Simulation summary

## SrCaAg2O4 (C2/m, monoclinic)
PBEsol+D3(BJ) results
remark: doubtful: it includes the strain energy of another functional's geometry
formation enthalpy: -1.76 eV atom⁻¹

## zinc peroxide (Pa-3, cubic), +3% uniaxial strain parallel to [111]
HSE06+BSE results
E_b^exc of the direct-exciton ground state: 1.071 eV
lowest optically allowed excitonic transition energy: 3.450 eV
real part of the complex refractive index at 589 nm with excitonic effects: 1.918